We ran PBEsol on rescaled r2SCAN geometries on a free-standing 0.37 nm thick (101) film of CuAl2 [I4/mcm] (6 atomic layers, both faces Al-terminated and cut 0.34 Å above the next Cu layer, 300 K, current along [010]) (remark: not checked against measurements) and found that its fraction of bulk conductivity at the same constant scattering time is 0.648.